At the PBEsol+DMFT level, Nb₂AuC in P6₃/mmc (+1% equibiaxial strain in (112̄0)) shows a largest lasting magnetic moment of any d shell in the paramagnetic regime of 0.075 μB, a maximum equal-time d-shell moment of 1.695 μB and a m*/m_band of 1.076.

At the PBEsol+DMFT level, TaNb2S3Se3 in Cm shows a largest lasting magnetic moment of any d shell in the paramagnetic regime of 0.245 μB, a maximum equal-time d-shell moment of 1.705 μB and a m*/m_band of 1.122.

According to PBEsol+DMFT, W₂Au₁₀Zn₃Pd in Amm2 (-1% equibiaxial strain in (001)) has a largest lasting magnetic moment of any d shell in the paramagnetic regime of 0.011 μB, a maximum equal-time d-shell moment of 0.663 μB and a m*/m_band of 1.002.

According to PBEsol+DMFT, Lu2FeO4 in I4/mmm (on the lattice of La2FeO4) has a largest lasting magnetic moment of any d shell in the paramagnetic regime of 3.660 μB and a maximum equal-time d-shell moment of 3.713 μB.

At the PBEsol+DMFT level, hexagonal Ti₃Sn shows a largest lasting magnetic moment of any d shell in the paramagnetic regime of 0.254 μB, a maximum equal-time d-shell moment of 1.691 μB and a m*/m_band of 1.292.

According to PBEsol+DMFT, VTe₂ in R3m (pressurized to 1 GPa) has a largest lasting magnetic moment of any d shell in the paramagnetic regime of 0.753 μB, a maximum equal-time d-shell moment of 2.014 μB and a m*/m_band of 1.747.

At the PBEsol+DMFT level, MnCo₇ in Fm3̄m (-0.5% equibiaxial strain in (110)) shows a largest lasting magnetic moment of any d shell in the paramagnetic regime of 2.177 μB and a maximum equal-time d-shell moment of 2.811 μB.

According to PBEsol+DMFT, Zr₄NiPd₃Bi₄ in Fmm2 has a largest lasting magnetic moment of any d shell in the paramagnetic regime of 0.066 μB, a maximum equal-time d-shell moment of 1.033 μB and a m*/m_band of 1.033.

According to PBEsol+DMFT, NiIn₂O₄ in Imma has a largest lasting magnetic moment of any d shell in the paramagnetic regime of 1.869 μB and a maximum equal-time d-shell moment of 1.905 μB.

At the PBEsol+DMFT level, BiTiF₆ in R3̄ (uniaxially strained by +0.75% along [0001]) shows a largest lasting magnetic moment of any d shell in the paramagnetic regime of 0.976 μB and a maximum equal-time d-shell moment of 1.203 μB.

At the PBEsol+DMFT level, CaCdCu₄O₆ in Pmm2 shows a largest lasting magnetic moment of any d shell in the paramagnetic regime of 0.835 μB and a maximum equal-time d-shell moment of 0.936 μB.

At the PBEsol+DMFT level, CoPd₄Zn in P4/mmm (pressurized to 3 GPa) shows a largest lasting magnetic moment of any d shell in the paramagnetic regime of 1.872 μB and a maximum equal-time d-shell moment of 1.979 μB.

At the PBEsol+DMFT level, TiAl2 in Cmmm shows a largest lasting magnetic moment of any d shell in the paramagnetic regime of 0.110 μB, a maximum equal-time d-shell moment of 1.650 μB and a m*/m_band of 1.154.

At the PBEsol+DMFT level, NbW₃S₃Se₅ in P3m1 shows a largest lasting magnetic moment of any d shell in the paramagnetic regime of 0.223 μB, a maximum equal-time d-shell moment of 1.692 μB and a m*/m_band of 1.111.

According to PBEsol+DMFT, CrTa4NbB6 in P2/m (on the lattice of CrTa4NbC6) has a largest lasting magnetic moment of any d shell in the paramagnetic regime of 0.227 μB, a maximum equal-time d-shell moment of 1.858 μB and a m*/m_band of 1.113.

At the PBEsol+DMFT level, 2H-MoS₂ in P6₃/mmc (pressurized to 2 GPa) shows a largest lasting magnetic moment of any d shell in the paramagnetic regime of 0.085 μB and a maximum equal-time d-shell moment of 1.724 μB.

According to PBEsol+DMFT, Ru5Rh3 in Im-3m has a largest lasting magnetic moment of any d shell in the paramagnetic regime of 0.626 μB, a maximum equal-time d-shell moment of 1.713 μB and a m*/m_band of 1.518.

According to PBEsol+DMFT, K₂H₄CoS₂O₁₀ in P1̄ has a largest lasting magnetic moment of any d shell in the paramagnetic regime of 2.873 μB and a maximum equal-time d-shell moment of 2.895 μB.

At the PBEsol+DMFT level, Co₃CuAl₂ in P3m1 (pressurized to 4.5 GPa) shows a largest lasting magnetic moment of any d shell in the paramagnetic regime of 0.509 μB, a maximum equal-time d-shell moment of 1.502 μB and a m*/m_band of 1.773.

According to PBEsol+DMFT, V₂CrS₄Se₂ in P3m1 has a largest lasting magnetic moment of any d shell in the paramagnetic regime of 0.479 μB, a maximum equal-time d-shell moment of 2.026 μB and a m*/m_band of 1.480.

At the PBEsol+DMFT level, RuFeP₂ in P2₁/m (+1% (001) biaxial strain, out-of-plane dimension fixed) shows a largest lasting magnetic moment of any d shell in the paramagnetic regime of 0.334 μB, a maximum equal-time d-shell moment of 1.659 μB and a m*/m_band of 1.457.

At the PBEsol+DMFT level, CrBi4Te7 in C2/m shows a largest lasting magnetic moment of any d shell in the paramagnetic regime of 4.007 μB and a maximum equal-time d-shell moment of 4.129 μB.

According to PBEsol+DMFT, MnAuCoGe in F4̄3m has a largest lasting magnetic moment of any d shell in the paramagnetic regime of 3.794 μB and a maximum equal-time d-shell moment of 3.892 μB.

At the PBEsol+DMFT level, V₂Sn₃S₆Se₄ in P3m1 (+3% strain along [112̄0], no Poisson relaxation) shows a largest lasting magnetic moment of any d shell in the paramagnetic regime of 1.088 μB, a maximum equal-time d-shell moment of 1.983 μB and a m*/m_band of 2.168.

At the PBEsol+DMFT level, Ca2NbN3 in C2/c (-3% biaxial strain in the (010) plane) shows a largest lasting magnetic moment of any d shell in the paramagnetic regime of 0.046 μB and a maximum equal-time d-shell moment of 1.578 μB.

According to PBEsol+DMFT, KAgMnCl₆ in P312 has a largest lasting magnetic moment of any d shell in the paramagnetic regime of 3.237 μB and a maximum equal-time d-shell moment of 3.433 μB.

According to PBEsol+DMFT, Fe₂Co₂Al₃Si in P4/mmm (uniaxially strained by -1% along [001]) has a largest lasting magnetic moment of any d shell in the paramagnetic regime of 0.417 μB, a maximum equal-time d-shell moment of 1.651 μB and a m*/m_band of 1.528.

At the PBEsol+DMFT level, ZrTa₂Fe₃ in P4/mmm (-1.2% equibiaxial strain in (001)) shows a largest lasting magnetic moment of any d shell in the paramagnetic regime of 0.595 μB, a maximum equal-time d-shell moment of 1.772 μB and a m*/m_band of 1.771.

According to PBEsol+DMFT, ZrCrSi4C6 in Pmm2 has a largest lasting magnetic moment of any d shell in the paramagnetic regime of 0.822 μB, a maximum equal-time d-shell moment of 2.053 μB and a m*/m_band of 1.745.

According to PBEsol+DMFT, La₂NiCuGe₂ in P6̄m2 has a largest lasting magnetic moment of any d shell in the paramagnetic regime of 0.071 μB, a maximum equal-time d-shell moment of 1.021 μB and a m*/m_band of 1.113.

At the PBEsol+DMFT level, ZrTiCo₂ in Fm3̄m shows a largest lasting magnetic moment of any d shell in the paramagnetic regime of 0.505 μB, a maximum equal-time d-shell moment of 1.616 μB and a m*/m_band of 1.734.

According to PBEsol+DMFT, SrNi₃O₄ in P4/mmm has a largest lasting magnetic moment of any d shell in the paramagnetic regime of 1.835 μB and a maximum equal-time d-shell moment of 1.896 μB.